Calculations on WGeSi (Cmcm) with DFT (PBEsol) yield a cell parameter a of 4.611 angstrom, a b lattice parameter of 8.010 angstrom, a lattice parameter c of 4.604 angstrom, a density of 11.12 g/cc, an average nearest-neighbor distance of 2.633 angstrom and a minimum interatomic distance of 2.632 angstrom.
Calculations on HfZrS2Se2 (Cm) with r2SCAN+D3(BJ) yield a cell parameter a of 13.64 angstrom, a b lattice parameter of 3.705 angstrom, a lattice parameter c of 6.415 angstrom, a density of 5.705 g/cc, an average nearest-neighbor distance of 2.581 angstrom and a lattice parameter β (conventional cell) of 118.0 deg.
Calculations on Cd_Ga in Ga2MoO6 (P4_2/mnm) (1 in 8) with DFT (PBE) yield a cell parameter a of 4.694 angstrom, a lattice parameter c of 9.128 angstrom, a ⟨d⟩ from the doped site to its 6 NNs of 2.242 angstrom and a change in cell volume per atom of 4.285 %.
Calculations on As substituting for Ge (next to 3 Ge and 1 Si) in Si6Ge5Sn (P1) (1 in 10) with DFT (PBE) yield a cell parameter a of 4.010 angstrom, a b lattice parameter of 7.011 angstrom, a lattice parameter c of 10.59 angstrom, a ⟨d⟩ from the doped site to its 4 NNs of 2.532 angstrom and a change in cell volume per atom of 0.599 %.
Calculations on Sn3GeO8 (P2/m) with DFT (PBE) yield a cell parameter a of 4.732 angstrom, a b lattice parameter of 3.173 angstrom and a lattice parameter c of 9.500 angstrom.
Calculations on Al_Si in Mg2SnSiO6 (R3) (1 in 4) with r2SCAN meta-GGA yield a cell parameter a of 5.044 angstrom, a lattice parameter c of 13.72 angstrom, a ⟨d⟩ from the doped site to its 6 NNs of 1.924 angstrom and a change in cell volume per atom of 1.297 %.
Calculations on HfTaC2 (R-3m) with DFT (PBEsol) yield a cell parameter a of 3.190 angstrom and a lattice parameter c of 15.69 angstrom.
With DFT (PBEsol), we obtain for NiCu2Al (R-3m) a cell parameter a of 2.608 angstrom, a lattice parameter c of 24.34 angstrom, a density of 7.392 g/cc, an average nearest-neighbor distance of 2.506 angstrom and a minimum interatomic distance of 2.486 angstrom.
Calculations on Sn substituting for Sb (site 1 of 2) in GeBi2Sb2Te7 (P3m1) (1 in 6) with rVV10 yield a cell parameter a of 4.414 angstrom, a lattice parameter c of 24.02 angstrom, a ⟨d⟩ from the doped site to its 6 NNs of 3.191 angstrom and a change in cell volume per atom of -0.147 %.
With DFT (PBEsol), we obtain for Bi_Sn (site 1 of 3) in SnSiC2 (P3m1) (1 in 9) a cell parameter a of 3.330 angstrom, a lattice parameter c of 16.51 angstrom, a ⟨d⟩ from the doped site to its 4 NNs of 2.224 angstrom and a change in cell volume per atom of 1.031 %.
With DFT (PBEsol), we obtain for C_N (site 1 of 4) in Ge3N4 (P31c) (1 in 16) a cell parameter a of 8.273 angstrom, a lattice parameter c of 5.986 angstrom, a ⟨d⟩ from the doped site to its 3 NNs of 1.903 angstrom and a change in cell volume per atom of 1.195 %.
With DFT (PBEsol), we obtain for Cd2SSe (P3m1) a cell parameter a of 4.205 angstrom and a lattice parameter c of 20.59 angstrom.